orthorhombic P2 S3 (Pmn2$_1$, orthorhombic) was studied in r2SCAN+rVV10, where its mean force-constant self-term for P equals 210 N/m and its mean force-constant self-term for S equals 154 N/m. NiMnTeS (R3m) was studied in r2SCAN+rVV10, where its mean force-constant self-term for Ni equals 155 N/m, its mean force-constant self-term for Mn equals 99 N/m, its mean force-constant self-term for Te equals 127 N/m and its mean force-constant self-term for S equals 117 N/m. Within r2SCAN meta-GGA, Mg2B24C (P-4n2) is found to have a mean force-constant self-term for Mg of 192 N/m, a mean force-constant self-term for B of 355 N/m and a mean force-constant self-term for C of 392 N/m. Within r2SCAN meta-GGA, tetragonal Ga1 Re1 Si1 (P4/nmm, tetragonal) is found to have a mean force-constant self-term for Re of 321 N/m, a mean force-constant self-term for Ga of 153 N/m and a mean force-constant self-term for Si of 218 N/m. Within r2SCAN+U, monoclinic H2 Mn1 O8 S2 (P2$_1$/c, monoclinic) is found to have a mean force-constant self-term for Mn of 138 N/m, a mean force-constant self-term for H of 238 N/m, a mean force-constant self-term for S of 1274 N/m and a mean force-constant self-term for O of 410 N/m. GeIrTe (P21/c) was studied in r2SCAN meta-GGA, where its mean force-constant self-term for Ge equals 192 N/m, its mean force-constant self-term for Ir equals 270 N/m and its mean force-constant self-term for Te equals 191 N/m. rhombohedral Co1 O3 Sn1 (R$\bar{3}$, rhombohedral) was studied in r2SCAN+U, where its mean force-constant self-term for Co equals 157 N/m, its mean force-constant self-term for Sn equals 423 N/m and its mean force-constant self-term for O equals 207 N/m. sternbergite (AgFe$_2$S$_3$) (Cmce, orthorhombic) was studied in r2SCAN meta-GGA, where its mean force-constant self-term for Ag equals 47 N/m, its mean force-constant self-term for Fe equals 170 N/m and its mean force-constant self-term for S equals 139 N/m. CrBe12 (I4/mmm) was studied in r2SCAN meta-GGA, where its mean force-constant self-term for Cr equals 157 N/m and its mean force-constant self-term for Be equals 159 N/m. Sr7Hf(BO3)6 (R-3) was studied in r2SCAN meta-GGA, where its mean force-constant self-term for Sr equals 112 N/m, its mean force-constant self-term for Hf equals 427 N/m, its mean force-constant self-term for B equals 620 N/m and its mean force-constant self-term for O equals 302 N/m. Within r2SCAN+rVV10, trigonal Cd1 Cl6 Pt1 (P$\bar{3}$1c, trigonal) is found to have a mean force-constant self-term for Cd of 97 N/m, a mean force-constant self-term for Pt of 432 N/m and a mean force-constant self-term for Cl of 105 N/m. Within r2SCAN meta-GGA, cubic Ni1 S1 Se1 (P2$_1$3, cubic) is found to have a mean force-constant self-term for Ni of 99 N/m, a mean force-constant self-term for Se of 158 N/m and a mean force-constant self-term for S of 150 N/m. Within r2SCAN meta-GGA, tetragonal Ge2 La1 Ru2 (I4/mmm, tetragonal) is found to have a mean force-constant self-term for La of 78 N/m, a mean force-constant self-term for Ru of 217 N/m and a mean force-constant self-term for Ge of 192 N/m. Within r2SCAN meta-GGA, tetragonal Mo1 P1 (I4$_1$md, tetragonal) is found to have a mean force-constant self-term for Mo of 268 N/m and a mean force-constant self-term for P of 229 N/m. Within r2SCAN+U, hexagonal O1 Ti1 (P$\bar{6}$2m, hexagonal) is found to have a mean force-constant self-term for Ti of 274 N/m and a mean force-constant self-term for O of 223 N/m. Within r2SCAN+U, trigonal F6 Mn1 Sr1 Zn1 (P312, trigonal) is found to have a mean force-constant self-term for Sr of 119 N/m, a mean force-constant self-term for Zn of 182 N/m, a mean force-constant self-term for Mn of 179 N/m and a mean force-constant self-term for F of 90 N/m.